DFT results

At the r2SCAN on r2SCAN+rVV10 geometries level, a C atom (in C5H9O2; bonded to 2 O and C) of reacted tBuCOOH (split into C5H9O2 (on Si) and H (on O)) on dried amorphous SiO2, with strained, exposed Si and 1.4 free OH per nm² (coverage 0.69 per nm²) (remark: one small patch, and a learned potential made the glass; the surface is metastable, as it has a lower form; other products may be lower) shows a ground-state q_Bader(C) of 1.55 e.